Computed values

Formula, Space group, System, Functional, Remark, Result
rutile SnO2, P42/mnm, Nb on Sn's site, HSE06, a further charge may be stable; this method missed its lab check, most positive stable charge 1 e; lowest value of q among the stable charge states 0.00 e
BaAl2, Fd-3m, r2SCAN structure, r2SCAN with spin–orbit coupling + Boltzmann transport with a constant relaxation time, the same calculation in r2SCAN missed its lab check on Hall coefficients for a constant mean free path; the mean Hall coefficient's sign depends on the scattering that is assumed, "ordinary Hall effect (OHE) coefficient at 295 K (weak field, negative for electrons) -0.424 ×10⁻¹⁰ m³/C"
"Si(100)-(2×1), with one H on each dimer atom", -, "band of the symmetric C-H stretch of CH3 bonded to Al (2 modes per cell) at the reacting site after the step Si-H* + AlMe3 → Si-AlMe2* + CH4, 1.2 nm² cell", rev-vdW-DF2, the product may have lower forms, mean bond distance of the stretching bonds 1.105 Å
gas-phase dissociative ionization e⁻ + Pd(acac) → Pd + acac⁺ (rearranged) + 2 e⁻, -, acac: acetylacetonato, ωB97M-V//ωB97X-D3(BJ), not checked against measurements, thermochemical threshold Eth(0 K) 10.67 eV